Simulation summary

When CrMn2GeC [Cmcm] is calculated with r2SCAN meta-GGA, the bulk modulus is 130 GPa.

We ran r2SCAN meta-GGA on a (10-10) slab of NaTi2Se3 [P6_3/mmc] and found that its work function is 4.06 eV.

We ran HSE06 fit to orders on MnSe [P4/nmm] (transition: Néel) and found that its mean-field Néel temperature by the fit to orders in HSE06 is 1095 K, its Curie-Weiss temperature by the fit to orders in HSE06 is -1763 K, its magnon bandwidth by the fit to orders in HSE06 is 113 meV and its magnon speed by the fit to orders in HSE06 is 34.6 km/s. In experiments on MnSe (α, Fm-3m), the Curie-Weiss temperature is -361 K (magnetic susceptibility).

When Ti2O3(SO4) [Ibam] is calculated with r2SCAN+rVV10, the volume is 11.8 Å³ per atom.